First-principles data

With RPBE//rev-vdW-DF2, we obtain for the reaction CH3CH2CH3* → CH3CH2CH2* + H* on Si-terminated PtSi(011) (axes b < a < c) an ETS relative to the gas-phase reactant of 1.63 eV.

With RPBE//rev-vdW-DF2, we obtain for Br loss from SiBr₃N(CH₃)₂* to give SiBr₂N(CH₃)₂* and Br* on the Si-terminated (210) facet of TiSi (axis convention b < c < a) (remark: the saddle is mainly another motion than the bond's breaking) an ETS relative to the gas-phase reactant of 0.82 eV.

With rev-vdW-DF2, we obtain for the reaction Ru(cymene)(chd)* → Ru(cyclo[C(CH(CH3)2)CHCHC(CH2)CHCH])(chd)* + H* on Ru(0001) precovered with 0.6 cymene per nm² (1.59 nm² cell, chd: 1,3-cyclohexadiene, cymene: p-cymene) (remark: this method missed its lab check on clean surfaces' barriers; any barrier to entering the layer is left out) an ETS relative to the gas-phase reactant of -1.06 eV.

With RPBE//rev-vdW-DF2, we obtain for dissociation of adsorbed cyclo[CH(CH₂CH₃)CH₂CH₂CH₂CH₂] into cyclo[C(CH₂CH₃)CH₂CH₂CH₂CH₂]* and H* on Ir(211) an ETS relative to the gas-phase reactant of 0.95 eV.

With RPBE//rev-vdW-DF2, we obtain for the reaction Al(CH3CH(CH2)CH3)3* → Al(CH3CH(CH2)CH3)2* + CH3CH(CH2)CH3* on Al/Ni-terminated NiAl(110) precovered with 3.0 (Cp) per nm² (cell cross-section 1.64 nm^2) (remark: the barrier may be too high, as the path starts above the reactants' lowest state; the saddle has no imaginary mode on a rigid slab) an ETS relative to the gas-phase reactant of 3.49 eV.

Calculations on the reaction MoCl5* → MoCl4* + Cl* on Si-terminated Mo3Si(110) precovered with 5.2 I per nm² (1.35 nm² cell) with r2SCAN+rVV10//rev-vdW-DF2 (remark: the same calculation in rev-vdW-DF2 missed its lab check on clean surfaces' barriers; any barrier to entering the layer is left out) yield an ETS relative to the gas-phase reactant of -1.60 eV.

With r2SCAN+rVV10//rev-vdW-DF2, we obtain for the I-elimination step SiI₃N(C(CH₃)(NCH₃))(CH₃)(ad) → SiI₂N(C(CH₃)(NCH₃))(CH₃)(ad) + I(ad) on the Co/Si termination of CoSi(100) (remark: the same calculation in rev-vdW-DF2 missed its lab check; the saddle is mainly another motion than the bond's breaking; the slab's lower magnetic state isn't used) an ETS relative to the gas-phase reactant of -2.08 eV.

Calculations on HCOOH* → HCOO* + H* on Rh(111) precovered with 4.0 CH₃C/nm² (cell cross-section 1.01 nm^2) with optB88-vdW//rev-vdW-DF2 (remark: the same calculation in rev-vdW-DF2 missed its lab check on clean surfaces' barriers; any barrier to entering the layer is left out) yield an ETS relative to the gas-phase reactant of -0.56 eV.

With optB88-vdW//rev-vdW-DF2, we obtain for the dissociation of adsorbed HCOOH into adsorbed HCOO and H on O-precovered Mo(110) (6.2 O atoms per nm²) (cell cross-section 1.12 nm^2) (remark: the same calculation in rev-vdW-DF2 missed its lab check on clean surfaces' barriers; the barrier may be too high, as the path starts above the reactants' lowest state; any barrier to entering the layer is left out) an ETS relative to the gas-phase reactant of -0.69 eV.

With RPBE//rev-vdW-DF2, we obtain for SiH₂Cl₂(a) → SiH₂Cl(a) + Cl(a) on the Si-terminated (111) face of CoSi₂ an ETS relative to the gas-phase reactant of 1.19 eV.

With rev-vdW-DF2, we obtain for SiCl₃OC(CH₃)(CHC(CH₃)(O))_ad → acac_ad + SiCl₃_ad on RuSi(110) (CsCl prototype, Ru/Si termination) (acac: acetylacetonate) (remark: this method missed its lab check; DFT didn't follow the whole path) an ETS relative to the gas-phase reactant of -0.50 eV.

Calculations on dissociation of adsorbed cyclo[CH₂CH₂CH₂CHCH] into cyclo[CH₂CH₂CHCHCH]* and H* on Cu(111) with RPBE//rev-vdW-DF2 yield an ETS relative to the gas-phase reactant of 1.86 eV.

Calculations on the reaction AlH3(N(CH3)3)* → AlH2(N(CH3)3)* + H* on Al-terminated θ-CuAl2(001) precovered with 2.2 dmap per nm² (1.83 nm² cell, dmap: 1-dimethylamino-2-propoxide) with r2SCAN+rVV10//rev-vdW-DF2 (remark: the same calculation in rev-vdW-DF2 missed its lab check on clean surfaces' barriers; the saddle has no imaginary mode on a rigid slab; the surface itself rearranges) yield an ETS relative to the gas-phase reactant of -0.55 eV.

Calculations on SiHCl₃(ads) → SiCl₃(ads) + H(ads) on MoSi₂(112) (tetragonal, Si termination, O precoverage 12.1 nm⁻²) (cell cross-section 1.24 nm^2) with RPBE//rev-vdW-DF2 (remark: the layer has a lower arrangement that the search missed; the surface itself rearranges; may include a further rebuilding of the surface; only an estimate, as no saddle converged) yield an ETS relative to the gas-phase reactant of 1.60 eV.

Calculations on SiClI₃(a) → SiI₃(a) + Cl(a) on the Si-terminated (111) face of NiSi₂ with RPBE//rev-vdW-DF2 (remark: a lower path, on which other bonds change too, may exist) yield an ETS relative to the gas-phase reactant of 1.05 eV.

With r2SCAN+rVV10//rev-vdW-DF2, we obtain for the reaction TiBr4* → TiBr3* + Br* on Si-terminated C54-TiSi2(111) precovered with 10.3 Cl per nm² (1.36 nm² cell) (remark: the same calculation in rev-vdW-DF2 missed its lab check on clean surfaces' barriers; the layer has a lower arrangement that the search missed; the saddle has no imaginary mode on a rigid slab; the surface itself rearranges; counts from the reactant's rearranged layer; the top may be too high, as its layer is in a higher form than the reactant's; may include a further rebuilding of the surface) an ETS relative to the gas-phase reactant of 0.61 eV.

Calculations on the reaction cyclo[CH(SiH3)CHCHCHCH]* → (Cp)* + SiH3* on Sc/Si-terminated ScSi(010) (axes c < a < b) with r2SCAN+rVV10//rev-vdW-DF2 (remark: the same calculation in rev-vdW-DF2 missed its lab check) yield an ETS relative to the gas-phase reactant of -1.86 eV.

Calculations on the reaction SiClI3* → SiI3* + Cl* on Ni/Si-terminated NiSi(111) with RPBE//rev-vdW-DF2 (remark: the path may rise further; a lower path, on which other bonds change too, may exist; only an estimate, as no saddle converged) yield an ETS relative to the gas-phase reactant of 0.91 eV.

With RPBE//rev-vdW-DF2, we obtain for SiBr₂Cl₂* → SiBr₂Cl* + Cl* on the Si-terminated tetragonal WSi₂(112) surface (remark: a lower path, on which other bonds change too, may exist) an ETS relative to the gas-phase reactant of 1.08 eV.